Q: What does DD-RSH-CAM give for a B(As) center in α-arsenic(III) selenide (Wyckoff position 4e, coordinated by 3 Se at 2.42 Å on average) (remark: a further charge may be stable; a charge may not be stable)?
A: The highest stable charge is 0.00 e.

Q: What does ωB97M-V//r2SCAN+rVV10 give for the reaction O-H* + APTES → O-Si(OEt)2(C3H8N)* + EtOH (APTES = (3-aminopropyl)triethoxysilane) on amorphous Al2O3 with 7.2 OH per nm² (1.11 nm² cell) (remark: not checked against measurements; one patch of a glass that a learned potential made; the slab has a lower form)?
A: The reaction energy (from the separated reactants to the adsorbed products) is -2.83 eV, the reaction energy (from the separated reactants to the separated products) is -1.83 eV, the reaction energy (from the separated reactants to the separated products, with the surface annealed) is -2.10 eV and the desorption energy of the gaseous product is 1.00 eV.

Q: What does r2SCAN+rVV10 give for the etch step *HfF5 + HCl(g) → *HfF5-Cl + H (on 1 F) (HCl splitting its H-Cl bond) on F-terminated m-HfO₂(1̄11) (18.3 F nm⁻²) (1.31 nm² slab cell) (remark: not checked against measurements; other bonds change too; the product isn't quite the equation's; the surface is metastable, as it has a lower form)?
A: The reverse barrier is 0.58 eV.

Q: What does hybrid DFT (HSE06) give for Mg/Hf co-substituted wurtzite GaN with cation-site fractions of 8.33% Mg and 8.33% Hf (fully relaxed Ga₄₀Mg₄Hf₄N₄₈ supercell, one special quasi-random structure) (remark: not checked against measurements)?
A: The longitudinal sound speed along c at open circuit is 7.31 km/s.

Task: estimate the r2SCAN on r2SCAN+rVV10 geometries result for a Mo atom (in ClMoO2; bonded to 2 O and Cl, and to O of the surface) of the adsorbed product of the step MoO2Cl2 → MoO2Cl* + Cl* on clean anatase TiO₂(101) (areal coverage of 0.86 per square nanometer) (remark: the product may have lower forms).
Answer: Bader charge of Mo (ground state) 2.58 e

Task: estimate the optB88-vdW//rev-vdW-DF2 result for Mo(110) bearing a layer of Mo adatoms (slab cell with a surface area of 1.12 nm²) (remark: not checked against measurements).
Answer: mean formation energy per adsorbate (0.9 per nm², against Mo(s)) 1.03 eV and mean formation energy per adsorbate (14.3 per nm², against Mo(s)) -0.01 eV

Q: What does hybrid DFT (HSE06) give for an unsaturated bond on a Si atom bonded to three C atoms, close to the interface of Al₂O₃ on 4H-SiC(0001) (0.9 Å into the 4H-SiC from interface 1, the Si face, (0001), of 4H-SiC against Al2O3, total charge +1, reaction: among the atoms of Si-H + H in a bond of the channel, a step that breaks C-H, Si-H and Al-O and forms O-H) (remark: one path at one site in one model; a more direct path may be much lower; an end point may not be fully relaxed; more than one step, with one saddle converged; the path dips below its end; not checked against measurements)?
A: The reverse barrier is 1.70 eV.

Q: What does HSE06 on r2SCAN geometries give for an O atom (bonded to 1 In, 1 Ga and 1 Zn at 1.82 to 2.11 Å) in amorphous In-Ga-Zn-O (In:Ga:Zn = 1:1:2) (sample 5, generated by quenching, no defect introduced) (remark: such values missed their lab check; a learned potential made the glass)?
A: The quadrupole coupling C_Q of ¹⁷O is 4.72 MHz.

Q: What does DFT (r2SCAN) give for a Ga atom (with a share of the trapped electrons; neighbours O at 1.85, 1.88 and 2.02 Å; nearest metal In at 2.88 Å; 1.4 Å from the defect) at an O vacancy (charge 0; the missing O was bonded to 2 In and 1 Ga; nearest metals Ga at 1.4 Å, In at 1.7 Å, In at 2.3 Å, Ga at 3.3 Å and Zn at 3.8 Å) in low-density amorphous InGaZnO₄ (4.75 g/cm³) (remark: not checked against measurements; a learned potential made the glass; with the core hole its sign may differ)?
A: The initial-state Ga 1s binding-energy shift (relative to its element's mean in the defect-free film) is 0.37 eV and the initial-state Ga 1s binding-energy shift (relative to the same atom without the defect) is 0.55 eV.

Q: What does r2SCAN+rVV10//rev-vdW-DF2 give for RuF₄ adsorbed on C-precovered (7.4 nm⁻²) Al-terminated RuAl(100) (slab cell with a surface area of 1.07 nm²) (remark: the same calculation in rev-vdW-DF2 missed its lab check on clean surfaces; the surface itself rearranges; the layer rearranges into a lower form than its reference; the layer has a lower arrangement that the search missed; the search may have missed a lower arrangement of the layer)?
A: The adsorption energy (negative if bound) is -7.09 eV and the change in adsorption energy from the clean surface (positive if weaker) is 1.40 eV.

Q: What does optB88-vdW on rev-vdW-DF2 geometries give for an ordered monolayer of the phosphonic acid C10H6F17O3P (R-PO(OH)2 → RPO3* + H2, R = 1H,1H,2H,2H-perfluorodecyl) on (100) face of bare copper (coverage 3.16 molecules nm⁻², 1 per surface cell) (remark: this kind of calculation missed its lab check; such changes were mostly too negative; noisy by about 0.05 eV)?
A: The change in work function on coating is 1.67 eV.

Q: What does HSE06 on r2SCAN+rVV10 geometries give for layered hexagonal (held flat) AlN with Sc on 25% of the cation sites (stress-free, one quasi-random Al36Sc12N48 cell) (remark: this method missed its lab check)?
A: The theoretical band gap (counting any defect levels) is 3.07 eV.